Computed values

PBE0-D3(BJ)//ωB97X-D3(BJ) run on gas-phase dissociation Ru(C6H6)(C4H6) → Ru(C6H6) + 1,3-C4H6, ligand: butadiene (remark: not checked against measurements) finished: bond dissociation energy at 0 K = 3.48 eV
r²SCAN ΔSCF on r²SCAN+rVV10 geometries run on Si(100)-(2×1):H,OH with one of each on every dimer and all OH along the same edge of the row, O atom (in C5H8O2; bonded to H and C; accepting an H bond from O, donating an H bond to O) of reacted acetylacetone (enol) (inserted into a surface Si-Si bond), θ = 0.85 nm⁻² (remark: other products may be lower) finished: EB(O 1s) (adsorbate-free surface E_vac = 0, calibrated to one experimental line) = 537.62 eV
LAK on r²SCAN geometries run on amorphous form of In2O3, O atom (bonded to 3 In at 2.08 to 2.20 Å), undefected host, quenched structure no. 3 (remark: such values missed their lab check; a learned potential made the glass) finished: ¹⁷O quadrupole coupling C_Q (eQV_zz/h) = 5.26 MHz
r²SCAN-D4//ωB97X-D3(BJ) run on gas-phase dissociative electron attachment e⁻ + Ti(OMe) → Ti + OCH3⁻ (remark: not checked against measurements; a ground state's spin is unsure) finished: minimum energy thermochemically required for the reaction at 0 K = 3.14 eV
r²SCAN+rVV10 run on single Ga atom on suspended single-layer GaS with one V_S in the top face (remark: this method missed its lab check; may not be converged) finished: E_ads at the most favorable site, referenced to the isolated atom, positive for binding = 2.13 eV, saddle-point energy for permeation relative to the free atom = 0.58 eV, E_f at the lowest-energy site (μ_Ga = bulk Ga) = 0.90 eV, saddle-point energy for Ga permeation through the sheet, relative to bulk Ga = 3.61 eV, energy at the global minimum site vs. adatom on the pristine sheet = -1.36 eV, transition-state energy for passing through the sheet, relative to an adatom on the pristine sheet = 1.36 eV
LAK ΔSCF on r²SCAN geometries run on amorphous In-Ga oxide (In:Ga = 1:2), In atom (neighbours O at 2.10, 2.14, 2.16, 2.18, 2.19 and 2.27 Å; nearest metal Ga at 3.10 Å; 3.06 Å from the defect) at interstitial H (charge +1; as a hydroxyl; nearest metals Ga at 2.4 Å, Ga at 2.5 Å, In at 2.6 Å, In at 2.9 Å and In at 3.1 Å) (remark: not checked against measurements; a learned potential made the glass; without the cell's charged background, about 0.2 eV higher per unit of positive charge) finished: In 3d binding energy relative to the average for indium in the defect-free film = -0.16 eV
HSE06 on r²SCAN geometries run on amorphous In-Ga-Zn oxide (In:Ga:Zn = 1:3:6), Zn atom (bonded to 4 O; 3.89 Å from the defect) at interstitial H (charge +1; as a hydroxyl; nearest metals Ga at 2.4 Å, Zn at 2.6 Å, Zn at 2.7 Å, Zn at 2.8 Å and Ga at 3.2 Å) (remark: such values missed their lab check; a learned potential made the glass) finished: electric quadrupole interaction constant C_Q(⁶⁷Zn) = 15.9 MHz
r²SCAN on r²SCAN+rVV10 geometries run on gaseous trichloro(propyl)silane (Si(nPr)Cl3), C atom (bonded to 3 H and C), free gas-phase molecule finished: Bader atomic charge q(C) in the electronic ground state = 0.08 e, Bader charge of C with the core hole (hole charge included) = -1.10 e